| Crystal | Space group | Method | Mean density of states in a window of roughly ±0.4 eV centred on EF [states/eV per atom] |
|---|---|---|---|
| tetragonal Pd₄ZrCa₃ | P4/mmm | OFR2 | 0.484 |